Relaxed structures from a DFT study of these cases:
- an Al dangling bond (backed by three N) with added O near the interface of Si3N4 on the polar faces of Al0.25Ga0.75N
- an Al dangling bond (backed by three N) near the interface of Si3N4 on the polar faces of Al0.25Ga0.75N

They can include metastable forms and reference structures, such as a clean host or a free molecule. Learned potentials proposed many of the starting structures, and made any amorphous part.

A periodic cell (Al20Ga55H20N146OSi50, net moment 1 μB), relaxed in r2SCAN:
292
Lattice="11.4786 0 0 -0.4415 11.4701 0 -0.3003 -0.2072 23.7841" pbc="T T T"
H 7.285 10.303 0.013
N 10.199 1.202 0.469
N 0.044 6.633 0.538
N 9.174 4.41 0.679
N 6.992 1.982 0.769
N 3.833 2.717 0.833
N 0.751 3.524 0.836
N 6.091 5.028 0.767
N 2.131 8.897 0.831
N 10.567 9.68 0.811
N 4.303 11.083 0.772
N 1.64 0.418 0.932
N 3.106 5.807 0.929
N 8.307 7.371 0.917
N 5.248 8.042 0.904
N 7.472 10.421 0.998
Ga 8.741 2.5 1.243
Al 0.41 1.679 1.35
Ga 10.143 7.858 1.332
Al 9.254 10.966 1.307
Ga 6.541 0.278 1.415
Ga 3.361 0.896 1.438
Ga 5.691 3.188 1.397
Ga 10.952 4.874 1.4
Ga 7.837 5.574 1.448
Ga 1.797 7.048 1.372
Al 0.845 10.188 1.404
Ga 2.582 4.103 1.456
Al 4.764 6.271 1.451
Ga 6.989 8.631 1.541
Ga 3.906 9.33 1.49
N 8.794 2.516 3.245
N 9.235 10.936 3.22
N 0.366 1.755 3.261
N 10.97 4.845 3.307
N 10.11 7.838 3.287
N 0.871 10.073 3.311
N 6.536 0.205 3.358
N 3.501 0.955 3.379
N 5.669 3.322 3.351
N 2.582 4.059 3.399
N 7.83 5.547 3.367
N 4.827 6.328 3.371
N 1.743 7.108 3.366
N 6.953 8.611 3.445
N 3.906 9.318 3.412
Ga 1.692 0.443 3.913
Ga 10.104 1.24 3.932
Ga 7.002 2.011 3.928
Al 3.048 5.828 3.934
Ga 10.556 9.646 3.921
Ga 3.908 2.757 3.985
Ga 0.811 3.518 3.962
Ga 9.209 4.287 3.951
Al 6.093 5.057 3.976
Ga -0.024 6.606 3.994
Ga 8.337 7.343 3.978
Al 5.224 8.077 4.016
Al 2.146 8.852 3.99
Ga 7.463 10.432 3.962
Ga 4.356 11.14 4.028
N 1.709 0.457 5.877
N 10.105 1.226 5.877
N 6.994 1.954 5.894
N 3.905 2.757 5.925
N 0.785 3.542 5.913
N 9.264 4.302 5.898
N 6.115 5.043 5.86
N 3.007 5.839 5.859
N -0.017 6.55 5.943
N 8.342 7.359 5.91
N 5.203 8.126 5.896
N 2.179 8.843 5.887
N 10.547 9.643 5.865
N 7.434 10.451 5.908
N 4.389 11.121 5.976
Al 6.567 0.206 6.534
Ga 3.477 0.961 6.541
Ga 0.395 1.733 6.541
Ga 8.769 2.499 6.501
Ga 5.681 3.258 6.533
Ga 2.573 4.047 6.534
Al 10.996 4.794 6.531
Ga 7.884 5.558 6.499
Ga 4.783 6.32 6.527
Al 1.732 7.095 6.503
Ga 10.123 7.866 6.527
Ga 6.988 8.648 6.515
Al 3.902 9.361 6.529
Ga 0.845 10.136 6.533
Ga 9.223 10.91 6.53
N 6.572 0.207 8.437
N 8.762 2.507 8.432
N 11.011 4.768 8.434
N 7.837 5.553 8.434
N 1.738 7.096 8.394
N 3.931 9.326 8.416
N 3.468 1.003 8.489
N 0.434 1.687 8.499
N 5.647 3.287 8.492
N 2.61 3.998 8.506
N 4.833 6.316 8.489
N 10.119 7.889 8.458
N 6.96 8.633 8.46
N 0.865 10.184 8.485
N 9.235 10.908 8.465
Ga 9.207 4.305 9.031
Ga -0.028 6.59 9.033
Ga 8.327 7.361 9.016
Al 5.235 8.098 9.041
Al 1.761 0.446 9.104
Ga 10.092 1.23 9.079
Ga 6.999 1.992 9.088
Al 3.917 2.752 9.089
Al 6.119 5.036 9.051
Ga 3.023 5.813 9.099
Ga 2.155 8.87 9.147
Ga 7.479 10.413 9.129
Ga 4.343 11.129 9.056
Ga 0.842 3.472 9.162
Ga 10.58 9.68 9.168
N 8.345 7.378 10.926
N 5.221 8.094 10.932
N 1.801 0.469 10.972
N 10.059 1.339 10.984
N 3.93 2.772 10.998
N 9.195 4.317 10.957
N 6.135 5.011 10.95
N -0.005 6.604 10.958
N 4.322 11.044 10.996
N 7.049 1.986 11.066
N 2.963 5.827 11.066
N 2.167 8.83 11.107
N 10.579 9.694 11.122
N 7.528 10.43 11.091
N 0.813 3.4 11.226
Ga 10.977 4.831 11.535
Ga 4.791 6.282 11.549
Ga 6.533 0.148 11.591
Al 0.354 1.501 11.635
Al 8.801 2.575 11.566
Ga 5.693 3.236 11.607
Ga 7.872 5.629 11.575
Ga 10.111 7.893 11.576
Ga 7.012 8.631 11.566
Al 3.915 9.275 11.601
Ga 3.528 0.952 11.653
Ga 2.605 4.021 11.738
Al 1.666 7.098 11.675
Ga 9.36 11.083 11.89
Ga 0.829 10.265 11.955
O 0.047 0.267 12.899
H 3.769 1.145 13.26
N 6.082 -0.004 13.419
N 8.946 2.933 13.392
N 10.773 5.203 13.459
N 8.055 5.771 13.504
N 4.982 6.113 13.467
N 9.986 7.818 13.486
N 6.968 8.278 13.458
N 1.403 7.119 13.57
N 4.05 8.688 13.572
N 5.57 3.15 13.738
N 2.981 4.253 13.699
N 1.572 9.802 13.843
N 8.97 0.008 13.872
H 6.552 3.372 13.945
H -0.046 4.527 13.869
Si 9.13 4.562 13.931
Si 8.389 7.421 14.005
H 4.25 9.628 13.955
Si -0.228 6.841 14.114
Si 5.477 7.636 14.05
Si 4.618 4.657 14.242
Si 2.377 8.344 14.334
Si 5.579 1.329 14.417
H 0.476 2.579 14.395
H 9.292 10.992 14.391
Si 6.926 11.187 14.505
Si 8.803 1.711 14.578
N 0.523 3.397 14.997
Si 0.812 10.632 15.046
N 7.209 1.401 15.157
Si 2.12 3.941 15.172
N 1.47 0.833 15.368
N 9.174 4.333 15.606
N 10.621 10.639 15.578
N 3.305 2.773 15.714
N 8.455 7.872 15.717
N 4.617 0.486 15.757
N 10.061 1.848 15.792
N 5.673 7.652 15.766
N 6.546 10.177 15.799
N -0.398 6.804 15.872
Si 10.576 3.466 16.038
N 4.717 4.834 15.965
N 2.793 8.036 16.028
Si 2.98 1.167 16.118
Si -0.155 0.798 16.154
H 9.021 5.139 16.197
N 1.935 5.281 16.261
Si 7.019 8.593 16.299
N 1.282 10.064 16.728
Si 9.794 7.604 16.756
Si 4.359 7.942 16.762
Si 5.24 10.877 16.779
H 6.4 2.058 16.912
Si 4.537 3.352 16.853
Si 0.47 5.774 17.017
Si 3.439 5.412 17.067
Si -0.352 10.203 17.173
Si 2.483 9.186 17.439
N 4.222 9.591 17.386
N 11.061 4.22 17.468
N 5.677 2.358 17.577
H 6.803 6.053 17.693
N 2.574 1.372 17.773
N 10.309 8.919 17.813
N -0.143 0.326 17.886
N 9.39 6.447 17.948
N 6.839 0.128 18.031
N 3.472 4.003 18.041
N 4.057 6.707 17.965
N 7.073 8.771 18.013
H 1.919 0.679 18.115
H 8.733 2.145 18.518
N 0.594 6.751 18.451
Si 7.919 6 18.65
Si 7.359 10.366 18.736
Si 2.652 2.735 18.8
Si 10.049 3.893 18.913
Si 5.907 1.278 19.016
N 9.633 2.213 18.986
N 8.344 4.434 19.194
Si 10.554 6.522 19.236
N 2.089 8.859 19.182
Si 10.35 0.691 19.291
N 8.965 10.678 19.365
Si 10.1 9.304 19.508
Si 6.494 8.132 19.58
Si 4.269 6.288 19.689
N 4.968 -0.055 19.809
N 1.281 3.034 19.821
Si 1.597 7.277 19.796
N 10.917 4.984 19.935
N 3.803 2.31 19.973
N 5.413 4.907 20.012
N 2.556 5.865 20.125
N 7.488 6.865 20.106
N 4.885 7.932 20.133
N 6.391 2.484 20.226
N 9.889 7.779 20.183
N 6.628 9.763 20.175
Si 7.104 4.051 20.297
N 2.13 0.33 20.352
Si 1.706 10.074 20.429
Si 1.112 4.661 20.473
N -0.038 9.895 20.464
Si 3.762 0.748 20.649
Si 4.886 3.376 20.614
Si 4.771 9.746 20.66
Si 1.115 1.601 20.912
N 10.977 0.94 21.004
H -0.396 10.706 20.984
Si 8.684 7.379 21.332
N 0.7 7.373 21.415
H 0.162 8.24 21.378
N 3.126 9.889 21.524
Si 7.249 10.105 21.774
N 8.357 0.292 22.017
N 7.343 4.326 22.033
N 0.768 4.834 22.183
N 9.54 6.035 22.219
N 8.192 8.755 22.177
N 4.062 0.949 22.326
N 4.502 3.652 22.267
N 5.519 10.157 22.26
H 7.557 0.832 22.371
Si 9.799 1.262 22.383
N 1.662 2.303 22.392
N 10.103 3.042 22.377
H 5.467 6.141 22.391
Si -0.167 6.248 22.507
Si 8.953 4.409 22.691
Si 5.761 4.753 22.802
Si 4.04 10.836 22.811
Si 3.417 2.418 22.9
Si 0.365 3.355 22.899
H 1.907 8.667 23.594
H 10.215 9.447 23.571
H 7.947 7.319 23.69
H 4.977 7.89 23.667

A periodic cell (Al20Ga55H20N146OSi50, charge -1), relaxed in r2SCAN:
292
Lattice="11.4786 0 0 -0.4415 11.4701 0 -0.3003 -0.2072 23.7841" pbc="T T T"
H 7.285 10.311 0.011
N 10.199 1.201 0.471
N 0.043 6.632 0.536
N 9.173 4.409 0.677
N 6.992 1.982 0.77
N 3.832 2.717 0.831
N 0.75 3.524 0.835
N 6.092 5.029 0.764
N 2.13 8.897 0.828
N 10.566 9.681 0.809
N 4.305 11.08 0.772
N 1.64 0.417 0.933
N 3.106 5.807 0.927
N 8.307 7.372 0.913
N 5.247 8.042 0.9
N 7.472 10.422 0.997
Ga 8.742 2.5 1.241
Al 0.409 1.68 1.348
Ga 10.143 7.858 1.328
Al 9.254 10.968 1.306
Ga 6.54 0.279 1.413
Ga 3.362 0.895 1.434
Ga 5.691 3.189 1.393
Ga 10.952 4.875 1.396
Ga 7.837 5.574 1.443
Al 4.765 6.27 1.446
Ga 1.796 7.048 1.369
Al 0.845 10.188 1.402
Ga 2.582 4.103 1.451
Ga 6.989 8.633 1.537
Ga 3.906 9.33 1.488
N 8.795 2.519 3.243
N 9.235 10.938 3.219
N 0.366 1.757 3.26
N 5.669 3.325 3.347
N 10.97 4.848 3.304
N 10.109 7.841 3.284
N 0.87 10.075 3.309
N 6.536 0.208 3.356
N 3.501 0.957 3.375
N 2.582 4.062 3.395
N 7.83 5.55 3.363
N 4.828 6.331 3.366
N 1.743 7.111 3.362
N 6.953 8.614 3.441
N 3.906 9.32 3.409
Ga 1.692 0.446 3.912
Ga 10.104 1.243 3.932
Ga 7.002 2.014 3.928
Al 3.047 5.831 3.932
Ga 10.555 9.649 3.922
Ga 3.908 2.76 3.983
Ga 0.811 3.521 3.961
Ga 9.209 4.291 3.95
Al 6.093 5.06 3.973
Ga -0.025 6.609 3.992
Ga 8.337 7.346 3.976
Al 5.224 8.08 4.015
Al 2.146 8.855 3.989
Ga 7.462 10.435 3.963
Ga 4.356 11.143 4.028
N 1.709 0.462 5.874
N 10.105 1.23 5.876
N 6.993 1.958 5.89
N 3.905 2.762 5.919
N 0.785 3.548 5.909
N 9.264 4.307 5.894
N 6.116 5.048 5.854
N 3.007 5.845 5.853
N -0.017 6.555 5.938
N 8.341 7.365 5.907
N 5.203 8.132 5.891
N 2.179 8.849 5.883
N 10.547 9.648 5.863
N 7.433 10.457 5.906
N 4.389 11.127 5.973
Al 6.567 0.212 6.537
Ga 3.477 0.967 6.544
Ga 0.396 1.74 6.544
Ga 8.768 2.505 6.503
Ga 5.68 3.264 6.534
Ga 2.573 4.052 6.536
Al 10.996 4.799 6.533
Ga 7.883 5.563 6.501
Ga 4.783 6.325 6.528
Al 1.732 7.101 6.503
Ga 10.123 7.871 6.53
Ga 6.988 8.653 6.519
Al 3.903 9.367 6.53
Ga 0.845 10.141 6.537
Ga 9.222 10.915 6.534
N 6.572 0.215 8.436
N 8.76 2.515 8.43
N 11.011 4.775 8.43
N 7.838 5.559 8.432
N 1.736 7.106 8.387
N 3.932 9.334 8.414
N 3.467 1.011 8.486
N 0.434 1.695 8.496
N 5.646 3.294 8.485
N 2.611 4.006 8.498
N 4.836 6.324 8.482
N 10.119 7.897 8.457
N 6.961 8.641 8.459
N 0.865 10.191 8.484
N 9.234 10.914 8.466
Ga 9.209 4.312 9.036
Ga -0.026 6.597 9.037
Ga 8.327 7.368 9.023
Al 5.235 8.105 9.046
Al 1.761 0.454 9.109
Ga 10.092 1.239 9.081
Ga 6.996 2.002 9.096
Al 3.916 2.763 9.098
Al 6.118 5.042 9.055
Ga 3.023 5.822 9.104
Ga 7.476 10.422 9.139
Ga 4.342 11.137 9.064
Ga 0.847 3.481 9.172
Ga 2.156 8.876 9.153
Ga 10.581 9.688 9.176
N 6.135 5.017 10.945
N 8.346 7.386 10.928
N 5.223 8.104 10.93
N 1.798 0.479 10.973
N 10.056 1.348 10.981
N 3.927 2.785 10.992
N 9.196 4.325 10.958
N 2.961 5.843 11.049
N -0.004 6.612 10.956
N 4.32 11.056 10.998
N 7.048 1.996 11.066
N 2.169 8.842 11.106
N 10.579 9.703 11.127
N 7.524 10.44 11.096
N 0.813 3.41 11.214
Ga 10.983 4.837 11.54
Ga 6.528 0.161 11.604
Al 0.354 1.517 11.634
Al 8.799 2.583 11.57
Ga 5.684 3.244 11.627
Ga 7.867 5.635 11.583
Ga 4.785 6.287 11.557
Ga 10.114 7.9 11.584
Ga 7.012 8.638 11.575
Al 3.918 9.284 11.61
Ga 3.525 0.973 11.66
Al 1.671 7.106 11.681
Ga 2.602 4.045 11.785
Ga 9.362 11.095 11.901
Ga 0.834 10.277 11.967
O 0.038 0.283 12.897
H 3.752 1.149 13.264
N 6.068 0.013 13.427
N 8.956 2.935 13.393
N 10.79 5.205 13.462
N 8.073 5.773 13.502
N 4.999 6.114 13.459
N 9.991 7.824 13.489
N 6.975 8.281 13.461
N 1.394 7.154 13.561
N 4.058 8.695 13.571
N 5.558 3.156 13.72
N 2.945 4.271 13.661
N 1.591 9.831 13.845
N 8.958 0.015 13.877
H -0.024 4.531 13.875
Si 9.145 4.565 13.931
H 6.528 3.393 13.958
Si 8.395 7.421 14.004
Si 5.483 7.623 14.045
H 4.26 9.632 13.959
Si -0.215 6.849 14.112
Si 4.546 4.66 14.206
Si 2.378 8.355 14.326
Si 5.549 1.347 14.433
H 0.463 2.558 14.385
H 9.276 10.996 14.398
Si 6.911 11.203 14.513
Si 8.796 1.719 14.586
N 0.534 3.372 14.991
Si 2.162 3.889 15.115
Si 0.823 10.636 15.057
N 7.199 1.415 15.163
N 1.468 0.83 15.391
N 9.191 4.328 15.603
N 10.625 10.632 15.578
N 3.346 2.722 15.712
N 8.459 7.868 15.718
N 4.617 0.451 15.777
N 10.056 1.84 15.8
N 5.677 7.649 15.765
N 6.549 10.177 15.801
N 4.69 4.825 15.944
N -0.393 6.798 15.872
Si 10.594 3.454 16.029
N 2.793 8.038 16.023
Si -0.153 0.793 16.157
Si 2.979 1.162 16.152
H 9.041 5.13 16.199
N 1.931 5.242 16.244
Si 7.021 8.591 16.293
N 1.284 10.057 16.739
Si 4.516 3.333 16.836
Si 9.799 7.595 16.752
Si 4.357 7.925 16.757
Si 5.234 10.861 16.782
H 6.392 2.052 16.911
Si 3.428 5.388 17.049
Si 0.486 5.753 17.001
Si -0.353 10.196 17.172
Si 2.49 9.175 17.436
N 4.23 9.569 17.403
N 11.06 4.207 17.468
N 5.677 2.359 17.582
H 6.8 6.047 17.693
N 2.574 1.347 17.805
N 10.311 8.91 17.815
N -0.156 0.314 17.889
N 9.389 6.439 17.944
N 6.843 0.119 18.036
N 4.044 6.69 17.956
N 7.078 8.764 18.011
N 3.475 4 18.055
H 1.993 0.623 18.2
N 0.599 6.736 18.446
H 8.746 2.133 18.49
Si 7.919 5.993 18.646
Si 7.361 10.357 18.735
Si 2.651 2.732 18.796
Si 10.05 3.883 18.907
Si 5.912 1.275 19.005
N 9.626 2.203 18.996
N 8.342 4.427 19.192
Si 10.557 6.511 19.225
N 2.088 8.85 19.188
Si 10.347 0.68 19.29
N 8.963 10.665 19.376
Si 10.103 9.294 19.507
Si 6.491 8.123 19.571
Si 4.262 6.274 19.673
N 4.967 -0.056 19.812
N 1.273 3.026 19.824
Si 1.597 7.267 19.791
N 10.913 4.976 19.935
N 3.781 2.314 19.998
N 5.415 4.903 20.02
N 2.554 5.857 20.134
N 7.489 6.86 20.104
N 4.883 7.921 20.126
N 6.384 2.478 20.229
N 9.893 7.767 20.18
N 6.625 9.752 20.174
Si 7.099 4.045 20.291
N 2.129 0.317 20.374
Si 1.706 10.061 20.436
Si 1.11 4.654 20.467
N -0.039 9.885 20.471
Si 4.882 3.372 20.611
Si 3.761 0.747 20.651
Si 4.771 9.738 20.655
Si 1.115 1.596 20.911
N 10.976 0.933 21.008
H -0.397 10.699 20.987
Si 8.685 7.372 21.324
N 0.7 7.368 21.418
H 0.16 8.234 21.378
N 3.13 9.875 21.531
Si 7.251 10.095 21.769
N 8.358 0.284 22.018
N 7.344 4.32 22.032
N 0.765 4.83 22.182
N 9.539 6.03 22.22
N 8.197 8.747 22.176
N 4.064 0.942 22.331
N 4.505 3.65 22.271
N 5.523 10.148 22.26
H 7.555 0.825 22.363
Si 9.8 1.257 22.377
N 1.661 2.299 22.396
N 10.102 3.037 22.378
H 5.472 6.142 22.391
Si -0.168 6.244 22.501
Si 8.953 4.405 22.687
Si 5.762 4.752 22.795
Si 4.043 10.828 22.808
Si 3.418 2.415 22.895
Si 0.365 3.352 22.897
H 1.907 8.668 23.591
H 10.213 9.448 23.569
H 7.949 7.324 23.686
H 4.977 7.892 23.663

A periodic cell (Al20Ga55H20N146OSi50, charge -1), relaxed in r2SCAN:
292
Lattice="11.4786 0 0 -0.4415 11.4701 0 -0.3003 -0.2072 23.7841" pbc="T T T"
H 7.261 10.318 0.014
N 10.195 1.202 0.472
N 0.04 6.631 0.539
N 9.173 4.409 0.679
N 6.988 1.981 0.78
N 3.829 2.715 0.833
N 0.748 3.522 0.836
N 6.09 5.029 0.769
N 2.123 8.897 0.831
N 10.559 9.68 0.811
N 4.302 11.078 0.774
N 1.633 0.416 0.94
N 3.1 5.806 0.941
N 8.3 7.371 0.913
N 5.241 8.042 0.903
N 7.464 10.422 0.998
Ga 8.741 2.497 1.235
Al 0.402 1.679 1.347
Ga 10.137 7.856 1.323
Al 9.246 10.969 1.302
Ga 6.533 0.278 1.417
Ga 3.357 0.893 1.429
Ga 5.686 3.19 1.391
Ga 10.95 4.873 1.395
Ga 7.834 5.572 1.442
Al 4.762 6.269 1.446
Ga 1.788 7.048 1.368
Al 0.836 10.187 1.403
Ga 2.576 4.097 1.451
Ga 6.984 8.632 1.535
Ga 3.899 9.33 1.488
N 8.786 2.514 3.245
N 9.223 10.935 3.221
N 0.354 1.753 3.263
N 5.658 3.32 3.35
N 10.961 4.844 3.306
N 10.098 7.839 3.283
N 0.858 10.072 3.313
N 6.523 0.204 3.363
N 3.487 0.952 3.376
N 2.572 4.055 3.398
N 7.821 5.546 3.364
N 4.821 6.327 3.367
N 1.732 7.11 3.365
N 6.944 8.61 3.443
N 3.893 9.317 3.413
Ga 1.68 0.442 3.912
Ga 10.093 1.239 3.934
Ga 6.992 2.011 3.925
Ga 9.198 4.285 3.946
Al 3.038 5.827 3.922
Ga 10.543 9.646 3.921
Ga 3.899 2.752 3.982
Ga 0.801 3.516 3.96
Al 6.083 5.054 3.97
Ga -0.037 6.607 3.988
Ga 8.329 7.341 3.974
Al 5.212 8.076 4.01
Al 2.133 8.852 3.991
Ga 7.451 10.432 3.962
Ga 4.34 11.141 4.028
N 2.994 5.84 5.845
N 1.689 0.455 5.882
N 10.09 1.222 5.883
N 6.98 1.953 5.893
N 3.89 2.747 5.921
N 0.77 3.541 5.911
N 9.247 4.298 5.892
N 6.101 5.039 5.853
N -0.035 6.555 5.936
N 8.331 7.357 5.908
N 5.187 8.125 5.888
N 2.16 8.847 5.89
N 10.53 9.645 5.87
N 7.416 10.451 5.911
N 4.365 11.123 5.977
Al 6.543 0.208 6.529
Ga 8.754 2.496 6.505
Ga 5.663 3.255 6.534
Ga 2.564 4.047 6.522
Al 10.977 4.798 6.52
Ga 7.868 5.553 6.498
Ga 4.769 6.315 6.52
Al 1.716 7.09 6.493
Ga 10.109 7.869 6.534
Ga 6.972 8.64 6.506
Al 3.888 9.361 6.523
Ga 0.825 10.138 6.544
Ga 9.205 10.909 6.536
Ga 3.45 0.96 6.558
Ga 0.379 1.734 6.55
N 6.532 0.21 8.429
N 8.745 2.501 8.438
N 10.986 4.784 8.41
N 7.82 5.548 8.43
N 1.721 7.089 8.38
N 6.939 8.62 8.447
N 3.916 9.322 8.41
N 3.42 0.996 8.513
N 0.409 1.694 8.511
N 5.623 3.28 8.487
N 2.606 4 8.477
N 4.822 6.309 8.475
N 10.102 7.904 8.471
N 0.838 10.181 8.508
N 9.204 10.902 8.479
Ga 9.195 4.304 9.032
Ga -0.045 6.593 9.034
Ga 8.31 7.354 9.02
Al 5.216 8.084 9.034
Ga 10.072 1.228 9.092
Ga 6.974 1.993 9.095
Al 3.891 2.751 9.107
Ga 0.836 3.509 9.135
Al 6.101 5.026 9.056
Ga 3.014 5.806 9.098
Ga 2.146 8.852 9.118
Ga 7.424 10.404 9.093
Ga 4.304 11.129 9.069
Al 1.712 0.444 9.152
Ga 10.552 9.689 9.198
N 9.188 4.305 10.948
N 6.122 4.994 10.947
N 8.338 7.374 10.925
N 5.204 8.079 10.917
N 10.043 1.289 11.011
N 3.894 2.758 11.001
N 2.957 5.831 11.04
N -0.023 6.629 10.951
N 7.426 10.408 11.05
N 4.258 11.042 11.004
N 1.68 0.441 11.052
N 7.028 1.976 11.058
N 0.813 3.481 11.12
N 2.17 8.801 11.08
N 10.549 9.75 11.209
Ga 10.965 4.847 11.546
Ga 6.457 0.164 11.598
Al 0.333 1.684 11.622
Al 8.781 2.571 11.585
Ga 5.659 3.22 11.64
Ga 7.857 5.611 11.591
Ga 4.775 6.263 11.567
Ga 10.097 7.893 11.61
Ga 6.979 8.593 11.568
Al 3.92 9.262 11.61
Ga 3.45 0.96 11.709
Al 1.663 7.064 11.682
Ga 2.59 4.043 11.806
Ga 9.131 11.039 11.779
Ga 0.932 10.129 11.878
H 3.649 1.094 13.278
O 0.103 1.355 13.281
N 6.089 0.018 13.43
N 8.898 2.945 13.386
N 10.794 5.171 13.458
N 8.066 5.764 13.501
N 4.998 6.103 13.462
N 1.39 7.145 13.549
N 9.994 7.797 13.499
N 6.976 8.274 13.451
N 4.054 8.69 13.554
N 5.57 3.136 13.731
N 2.94 4.272 13.672
N 9.012 -0.011 13.8
N 1.568 9.83 13.812
H 0.369 2.069 13.914
H 6.545 3.395 13.935
H -0.045 4.453 13.912
Si 9.142 4.556 13.944
Si 8.394 7.405 14.008
Si 5.484 7.612 14.046
H 4.256 9.624 13.95
Si -0.215 6.805 14.119
Si 4.535 4.649 14.227
Si 2.373 8.342 14.316
H 9.332 10.984 14.345
Si 5.629 1.353 14.47
Si 6.959 11.186 14.49
Si 8.86 1.722 14.573
N 0.52 3.405 15.003
Si 2.102 3.875 15.119
Si 0.887 10.614 15.102
N 7.27 1.381 15.158
N 1.557 0.788 15.437
N 10.664 10.667 15.527
N 9.205 4.314 15.606
N 3.369 2.747 15.716
N 8.464 7.855 15.714
N 4.672 0.472 15.782
N 10.053 1.831 15.831
N 5.688 7.657 15.758
N 6.588 10.175 15.792
N -0.384 6.78 15.872
Si 10.652 3.456 16.002
N 4.728 4.84 15.955
N 2.814 8.052 16.003
Si -0.093 0.838 16.114
Si 3.04 1.187 16.165
H 9.045 5.104 16.215
N 1.969 5.268 16.26
Si 7.037 8.588 16.294
Si 9.81 7.581 16.745
N 1.262 9.992 16.742
Si 4.54 3.349 16.84
Si 4.371 7.933 16.751
Si 5.27 10.864 16.78
H 6.428 2.071 16.931
Si 0.5 5.724 17.001
Si 3.451 5.395 17.055
Si -0.38 10.212 17.141
Si 2.499 9.165 17.444
N 4.241 9.58 17.393
N 11.05 4.209 17.483
N 5.703 2.373 17.59
H 6.801 6.05 17.702
N 2.622 1.348 17.821
N 10.29 8.923 17.787
N -0.137 0.322 17.865
N 9.39 6.443 17.946
N 6.86 0.12 18.036
N 4.065 6.705 17.957
N 7.082 8.768 18.011
N 3.507 4.009 18.069
H 1.994 0.64 18.175
H 8.826 2.124 18.372
N 0.601 6.742 18.444
Si 7.925 5.995 18.65
Si 7.378 10.36 18.736
Si 2.673 2.741 18.8
Si 10.058 3.884 18.907
Si 5.932 1.281 19.009
N 9.627 2.201 18.998
N 8.349 4.433 19.201
Si 10.564 6.509 19.221
N 2.107 8.849 19.192
Si 10.364 0.687 19.268
N 8.981 10.67 19.368
Si 10.115 9.296 19.489
Si 6.499 8.128 19.572
Si 4.271 6.284 19.674
N 4.983 -0.049 19.818
N 1.288 3.031 19.823
Si 1.6 7.268 19.787
N 10.917 4.979 19.946
N 3.785 2.324 20.019
N 5.424 4.913 20.034
N 2.562 5.864 20.134
N 7.497 6.868 20.107
N 4.893 7.93 20.132
N 6.391 2.483 20.239
N 9.905 7.772 20.173
N 6.64 9.757 20.175
Si 7.108 4.048 20.294
N 2.142 0.319 20.379
Si 1.717 10.065 20.433
Si 1.116 4.657 20.465
N -0.027 9.888 20.455
Si 4.89 3.381 20.619
Si 3.773 0.753 20.654
Si 4.783 9.742 20.656
Si 1.126 1.601 20.907
N 10.985 0.941 21
H -0.388 10.702 20.967
Si 8.696 7.38 21.32
N 0.707 7.374 21.424
H 0.164 8.237 21.379
N 3.141 9.878 21.532
Si 7.263 10.097 21.77
N 8.366 0.286 22.016
N 7.348 4.324 22.038
N 0.775 4.832 22.186
N 9.544 6.036 22.223
N 8.21 8.752 22.181
H 7.561 0.831 22.347
N 4.072 0.944 22.337
N 4.511 3.654 22.28
N 5.534 10.151 22.265
Si 9.807 1.261 22.363
N 1.665 2.299 22.398
N 10.106 3.041 22.38
H 5.476 6.15 22.402
Si -0.163 6.246 22.497
Si 8.957 4.41 22.686
Si 5.767 4.757 22.797
Si 4.049 10.829 22.807
Si 3.422 2.417 22.894
Si 0.369 3.353 22.895
H 1.898 8.668 23.593
H 10.203 9.448 23.571
H 7.944 7.322 23.685
H 4.97 7.892 23.666
